formula, symmetry, theory, result
MoSi5Ge6, "P3m1, no. 156", GGA-PBEsol, electronic density of states near the Fermi level (within about 0.4 eV) 0.354 states/eV per atom; shear modulus (VRH average) 40.54 GPa; Young's modulus (Voigt–Reuss–Hill average) 104.5 GPa; elastic tensor component C11 135.2 GPa; elastic tensor component C12 51.92 GPa; elastic tensor component C13 48.03 GPa
Zr3MoSi2, Fmm2, r²SCAN, EPC constant λ 0.429; electronic MFP λe (T = 300 K) 4.143 nm